First-principles data

We ran RPBE//rev-vdW-DF2 on the CH₃CH₂C/Ru(101̄5) adsorption system (remark: the same calculation in rev-vdW-DF2 missed its lab check) and found that its formation energy (reference species: CH₄(g), H₂(g)) is 2.62 eV.
We ran r2SCAN meta-GGA on the C_O–C_Si center in α-quartz silicon dioxide (charge +2, C1 symmetry, local vibrational mode: the highest of 4) and found that its KE(C)/KE(mode) for one of the defect's two C atoms is 0.66, its kinetic energy distribution (KED) fraction for the more strongly contributing of 2 O atoms located 1.26 Å from the defect C is 0.17, its proportion of the vibrational mode's kinetic energy carried by an O neighbour 1.26 Å away from the C of the defect (lesser share of 2 such neighbours) is 0.14 and its angle between the c axis and the displacement of one of the two C atoms in the defect is 78 degrees.
When chlorine substituting for oxygen in amorphous InGaZnO₄ generated with a cooling rate of 270 K/ps (in place of an O atom that was bonded to Ga at 1.90 and 2.04 Å and In at 2.12 and 2.30 Å, Fermi level at the bottom of the conduction band, with 1/2 Cl₂ and 1/2 O₂ as references) is calculated with r2SCAN meta-GGA (remark: a learned potential made the glass; not checked against measurements; one site in one model), the formation energy in charge state -1 is 3.96 eV.
When HF adsorbed on hydroxylated monoclinic HfO2(-111), with 2.3 terminal OH, 2.3 bridging OH and 2.3 H2O per nm² (coverage 0.76 per nm², intact) is calculated with RPA+rSE@PBEsol//r2SCAN+rVV10 (remark: not checked against measurements; at best metastable, as a reacted form is lower in r2SCAN+rVV10), the adsorption energy (negative if bound) is -0.75 eV.